Computed values

[DD-PBE0 on HSE06 geometries] 4H-CSi, germanium dopant on a silicon site neighboring interstitial hydrogen, 4H, k site of the Si sublattice, charge state 0 with S = 1/2, near-Cs symmetry (remark: this charge is never the stable one): total spin population on the C atoms = 0.36 electrons, total spin population on the Ge atoms = 0.00 electrons, total spin population on the H atoms = 0.47 electrons, total spin population on the Si atoms = 0.17 electrons